First-principles data

| compound | space group | system | theory | remark | result |
|---|---|---|---|---|---|
| iridium dioxide | P42/mnm, no. 136 | B_{i}, B in its ground-state site, adjacent to 4 O, reference state: alpha-rhombohedral boron | r2SCAN+rVV10 on rescaled r2SCAN geometries | not checked against measurements | solution energy E_sol excluding zero-point energy -0.53 eV |
| Ir_i in amorphous ZrSiO4 | - | q = -1 e, Fermi level in mid-gap, arithmetic mean over the global-minimum sites of the cells | r2SCAN+rVV10 on r2SCAN geometries | not checked against measurements; a learned potential made the glass | heat of solution relative to bulk Ir 4.37 eV; E_sol (ref. free Ir atom) -3.21 eV |